Calculated properties

Mg<sub>6</sub>ZnAl in P-6m2, #187 by DFT-r2SCAN → real dielectric function ε<sub>1</sub>(633 nm) -34, Im(ε) at 633 nm 18
Hf4PdN2 in Cmcm by DFT-r2SCAN → real dielectric function ε<sub>1</sub>(633 nm) 1.2, Im(ε) at 633 nm 15
Ca<sub>4</sub>Ag<sub>2</sub>Au<sub>5</sub> in P2/m, #10 by DFT-r2SCAN → real dielectric function ε<sub>1</sub>(633 nm) -8.0, Im(ε) at 633 nm 12
Cu<sub>3</sub>Ag in P4/mmm, #123 by DFT-r2SCAN → real dielectric function ε<sub>1</sub>(633 nm) -11, Im(ε) at 633 nm 6.1
BaNi<sub>6</sub>As<sub>2</sub> in P4/mmm, #123 by DFT-r2SCAN → real dielectric function ε<sub>1</sub>(633 nm) -7.5, Im(ε) at 633 nm 16
Pd<sub>5</sub>Pt<sub>2</sub>Cu in I4/mmm, #139 by DFT-r2SCAN → real dielectric function ε<sub>1</sub>(633 nm) -20, Im(ε) at 633 nm 19
MgHf<sub>2</sub>Ga<sub>2</sub> in P4/mbm, #127 by DFT-r2SCAN → real dielectric function ε<sub>1</sub>(633 nm) -0.42, Im(ε) at 633 nm 25
YMgSb in I4/mmm, #139 by r2SCAN+rVV10 → real dielectric function ε<sub>1</sub>(633 nm) 4.8, Im(ε) at 633 nm 11
Pd2Pt5Ag in Pbam by DFT-r2SCAN → real dielectric function ε<sub>1</sub>(633 nm) -21, Im(ε) at 633 nm 21
Mg4Ga in Imma by DFT-r2SCAN → real dielectric function ε<sub>1</sub>(633 nm) -35, Im(ε) at 633 nm 23
MgSn<sub>2</sub>Bi in P2<sub>1</sub>/m, #11 by r2SCAN+rVV10 → real dielectric function ε<sub>1</sub>(633 nm) -23, Im(ε) at 633 nm 33
BaRh<sub>6</sub>Bi<sub>4</sub> in P-6m2, #187 by DFT-r2SCAN → real dielectric function ε<sub>1</sub>(633 nm) 1.1, Im(ε) at 633 nm 23
Eu<sub>2</sub>Ge in Pnma, #62 by DFT-r2SCAN → real dielectric function ε<sub>1</sub>(633 nm) 11, Im(ε) at 633 nm 15
Mg<sub>12</sub>Ag<sub>6</sub>Al in R-3, #148 by DFT-r2SCAN → real dielectric function ε<sub>1</sub>(633 nm) -26, Im(ε) at 633 nm 15
Ni<sub>5</sub>ZnAl<sub>4</sub> in P4/mmm, #123 by DFT-r2SCAN → real dielectric function ε<sub>1</sub>(633 nm) -2.1, Im(ε) at 633 nm 7.8
RaLaCl4 in C2/c by r2SCAN+rVV10 → real dielectric function ε<sub>1</sub>(633 nm) 2.3, Im(ε) at 633 nm 2.9
Pd<sub>5</sub>Zn<sub>2</sub>Al in Pbam, #55 by DFT-r2SCAN → real dielectric function ε<sub>1</sub>(633 nm) -11, Im(ε) at 633 nm 17
Ca<sub>2</sub>IrGa<sub>2</sub> in C2/c, #15 by DFT-r2SCAN → real dielectric function ε<sub>1</sub>(633 nm) -5.1, Im(ε) at 633 nm 12
ScFePt<sub>6</sub> in P4/mmm, #123 by DFT-r2SCAN → real dielectric function ε<sub>1</sub>(633 nm) 4.4, Im(ε) at 633 nm 36
LaInGe in Cmcm, #63 by DFT-r2SCAN → real dielectric function ε<sub>1</sub>(633 nm) 0.22, Im(ε) at 633 nm 25
NiRhCuSb in F-43m, #216 by DFT-r2SCAN → real dielectric function ε<sub>1</sub>(633 nm) -1.5, Im(ε) at 633 nm 8.2
Y<sub>3</sub>Cu<sub>4</sub>Al<sub>7</sub> in C2/m, #12 by DFT-r2SCAN → real dielectric function ε<sub>1</sub>(633 nm) -4.9, Im(ε) at 633 nm 20
EuNi<sub>2</sub>Si<sub>2</sub>N in I4/mmm, #139 by DFT-r2SCAN → real dielectric function ε<sub>1</sub>(633 nm) -1.7, Im(ε) at 633 nm 6.9
ZrIr<sub>2</sub>Si<sub>2</sub> in P4/nmm, #129 by DFT-r2SCAN → real dielectric function ε<sub>1</sub>(633 nm) 9.6, Im(ε) at 633 nm 14
Zr<sub>2</sub>Cu<sub>5</sub>Zn<sub>12</sub> in R-3m, #166 by DFT-r2SCAN → real dielectric function ε<sub>1</sub>(633 nm) -6.5, Im(ε) at 633 nm 15
Y<sub>2</sub>Nb<sub>3</sub>Si<sub>4</sub> in P2<sub>1</sub>/c, #14 by DFT-r2SCAN → real dielectric function ε<sub>1</sub>(633 nm) 4.7, Im(ε) at 633 nm 18
Nb<sub>13</sub>Au<sub>3</sub> in Pmmm, #47 by DFT-r2SCAN → real dielectric function ε<sub>1</sub>(633 nm) -8.9, Im(ε) at 633 nm 32
HfMnPt<sub>6</sub> in P4/mmm, #123 by DFT-r2SCAN → real dielectric function ε<sub>1</sub>(633 nm) 11, Im(ε) at 633 nm 31
BaNiSbH2 in P63/mmc by DFT-r2SCAN → real dielectric function ε<sub>1</sub>(633 nm) 1.0, Im(ε) at 633 nm 8.4
Cr<sub>2</sub>MnSnN in P4/mmm, #123 by DFT-r2SCAN → real dielectric function ε<sub>1</sub>(633 nm) -0.17, Im(ε) at 633 nm 18
BaPd<sub>2</sub>Zn in R-3m, #166 by DFT-r2SCAN → real dielectric function ε<sub>1</sub>(633 nm) -1.2, Im(ε) at 633 nm 8.7
La5B2O2N4 in C2/m by DFT-r2SCAN → real dielectric function ε<sub>1</sub>(633 nm) 1.3, Im(ε) at 633 nm 2.6